Calculated properties

Formula, Space group, System, Theory, Remark, Result
F adatom on free-standing monolayer 2H-MoS2, -, -, rev-vdW-DF2, not checked against measurements, neutral defect formation energy referenced to F2 gas -0.55 eV
"O-precovered Ru(0001) (θ_O = 0.25 ML, hcp hollows, 2×2) with F adsorbed at 11.9 atoms/nm²", -, 1.01 nm² cell, r2SCAN+rVV10, "a rebuilt layer, which a real surface needn't reach", "average Bader charge before modification on lifted surface Ru bonded to 5 added F -0.01 e; mean Bader charge after the modification, lifted surface Ru bonded to 5 F of the added atoms 2.41 e"
MoF6/h-BN (freestanding monolayer), -, "coverage 0.74 per nm², intact", r2SCAN+rVV10, not checked against measurements, "adsorption energy, defined as E(adsorbate/surface) − E(surface) − E(free adsorbate) -0.31 eV"
hexagonal La2O3, "P-3m1, no. 164", "substitutional N on the O site neighboring a H interstitial, in its lowest form at each charge", r²SCAN, not checked against measurements, "lowest principal elastic dipole moment at charge 0 (positive sign: defect expands the lattice) 3.6 eV; P_2 (q = 0), elastic dipole tensor eigenvalue with P_1 ≤ P_2 ≤ P_3 (positive for expansion) 5.3 eV; highest principal component of the elastic dipole tensor, P_max (charge state 0, positive for expansion of the host) 5.3 eV"